DFT results

Crystal  Symmetry  Case  Method  Remark  Fermi contact term for ⁶⁹Ga [MHz]  Axial hyperfine coupling constant b of ⁶⁹Ga (with A∥ = a + 2b) [MHz]
wurtzite GaN  P63mc  vacancy of N, charge +2, spin 1/2, about C3v symmetry, nucleus: Ga with 4 N at 1.93 to 1.98 Å, 3.05 Å from the atom with the most spin, mean of 6 alike  r²SCAN on HSE06 geometries  this charge is never the stable one; rough, as it's sensitive to the k-mesh; the isotropic part lacks core polarization; in a test radical the isotropic part was over 25% off the all-electron value  22.9  1.55
beta-gallia  C2/m  F_O-C_O, charge 0, spin 1/2, on the O site with 3 Ga at a mean 1.91 Å and the O site with 3 Ga at a mean 1.87 Å, about C1 symmetry, nucleus: Ga with 1 C at 1.87 Å and 3 O at 1.87 to 1.90 Å, 1.87 Å from the atom with the most spin  PBEsol on HSE06 geometries  this charge is never the stable one; the isotropic part lacks core polarization  -168  6.65